* V_O near the a-ZrO2/a-SiO2 interface, 5.7 Å deep in the a-ZrO2 layer measured from interface 2, bonded to 3 Zr: HSE06 (remark: one site in one model; a lower structure may be missing; this method missed its lab check; includes rebonding) vertical charge transition level above the VBM of amorphous ZrO2 (charge +2 → +1) 5.11 eV, structural relaxation energy after vertical charging, q = +2 to q = +1 1.71 eV, vertical charge transition level above the VBM of amorphous ZrO2 (charge +1 → +2) 1.77 eV, structural relaxation energy after vertical charging, q = +1 to q = +2 1.63 eV, total mass-weighted displacement, +2/+1 18.0 amu^½ Å